Computed values

Within r2SCAN with semicore states, a Ga atom (bonded to 4 O at 1.81 to 1.87 Å) (the higher in coupling of 2 such) in amorphous InGaZnO<sub>4</sub> (a-InGaZnO<sub>4</sub>) (pristine, quenched model 4) (remark: such values missed their lab check; a learned potential made the glass) is found to have a ⁷¹Ga QCC (C_Q) of 18.4 MHz.